Calculated properties

[transition-state theory on rev-vdW-DF2//r²SCAN+rVV10 (no better than guessing on published processes)] clean ruthenium (0001) versus OH-terminated amorphous SiO2 (4.1 OH/nm²), initial uptake of (benzene)(1,3-cyclohexadiene)ruthenium after the inhibitor aniline (100 Pa; a layer with a one-molecule gap in each cell wherever it stays), P_prec = 10 Pa (remark: this method missed its lab check on sticking probabilities; first steps on ideal surfaces, not a film's selectivity; one patch of a glass that a learned potential made; the limits are for a further step that takes 1 s or no time; the slab has a lower form; this approach missed its lab check on selectivity; uptake on Ru(0001) may be too high; uptake on SiO2 may be too low): lower limit of log10 of the uptake-rate ratio Ru(0001)/SiO2 at 150 °C = 2.7, lower limit of log10 of the uptake-rate ratio Ru(0001)/SiO2 at 250 °C = 3.2, lower limit of log10 of the uptake-rate ratio Ru(0001)/SiO2 at 350 °C = 3.6, upper limit of the log10 uptake-rate ratio Ru(0001)/SiO2 at 150 °C = 6.0, upper limit of the log10 uptake-rate ratio Ru(0001)/SiO2 at 250 °C = 8.6, upper limit of the log10 uptake-rate ratio Ru(0001)/SiO2 at 350 °C = 10.3